Calculated properties

According to HSE06 + spin-orbit coupling, mobile holes (h⁺) in CaTa2O6 (space group No. 12) has a Seebeck coefficient at 900 K (doping 1e+18 per cm³) of 837 μV/K, a Seebeck coefficient at 900 K (doping 1e+19 per cm³) of 638 μV/K, a Seebeck coefficient at 900 K (doping 1e+20 per cm³) of 441 μV/K and a Seebeck coefficient at 900 K (doping 1e+21 per cm³) of 250 μV/K.
According to r2SCAN+U + spin-orbit coupling, conduction electrons in Zn2Ni3O8 (space group No. 12) (remark: The undoped crystal's own electrons and holes change the coefficient by 10 μV/K or more up to 10¹⁹ per cm³ at 900 K, and the second set's often at heavier doping and lower temperature too. Those values hang on the gap, and on giving electrons and holes the same relaxation time. HSE06 gives these bands a gap of 2.32 eV) has a Seebeck coefficient at 900 K (doping 1e+18 per cm³) of -354 μV/K, a Seebeck coefficient at 900 K (doping 1e+19 per cm³) of -605 μV/K, a Seebeck coefficient at 900 K (doping 1e+20 per cm³) of -436 μV/K and a Seebeck coefficient at 900 K (doping 1e+21 per cm³) of -242 μV/K.